DFT results

Q: What does r2SCAN+rVV10 give for the reaction La-O + H2 → La-H + H-O of one molecule with one La-O bond in amorphous La2O3 (at one 2.44 Å bond picked for a low transition state, with the attacked La bonded to 6 O, and the leaving O to 4 La at angles of 90°, 119° and 137° to the bond, with the molecule beside it, before it reacts) (remark: a learned potential made the glass)?
A: The Bader charge on the attacked La atom is 2.08 e, the AIM charge on the departing oxygen atom is -1.39 e, the Bader charge q of the attacking H from the incoming molecule is -0.10 e and the net atomic charge of the transferred H from Bader analysis is 0.05 e.